{"compound": "Ruddlesden-Popper Sr₅Ti₄O₁₃ in which La occupies 1 of the Sr sites and Sc occupies 1 of the Ti sites in each 2-formula-unit cell", "system": "most stable of the configurations tested, unstressed, P1 space group", "method": "r²SCAN+rVV10", "remark": "not checked against measurements", "mean Sr–X distance (X = bonded atom) [Å]": 2.701, "minimum Sr bond distance d_min [Å]": 2.457, "effective coordination number (ECoN) of Sr": 9.9, "maximum atomic displacement of Sr relative to its ideal position [Å]": 0.07, "mean La–X distance (X = bonded atom) [Å]": 2.645, "minimum La bond distance d_min [Å]": 2.413}
{"compound": "RP-phase Sr₄Ti₃O₁₀ with 1 Pb_Sr per 2 f.u.", "system": "stress-free P1 structure", "method": "r²SCAN+rVV10", "remark": "not checked against measurements", "mean Sr–X distance (X = bonded atom) [Å]": 2.713, "minimum Sr bond distance d_min [Å]": 2.491, "effective coordination number (ECoN) of Sr": 10.5, "maximum atomic displacement of Sr relative to its ideal position [Å]": 0.05, "mean Pb–X distance (X = bonded atom) [Å]": 2.606, "minimum Pb bond distance d_min [Å]": 2.443}